- tin in place of an tungsten atom in amorphous WN, mean of the per-site values: r2SCAN meta-GGA (remark: not checked against measurements; a learned potential made the glass; only 2 sites gave a value; sites were chosen for an easy hop of the host's atom) impurity–vacancy binding energy with a neighboring V_W (positive values mean attraction) 0.53 eV, activation energy offset from tungsten self-diffusion by vacancy hopping (migration energy difference minus vacancy binding energy) -1.40 eV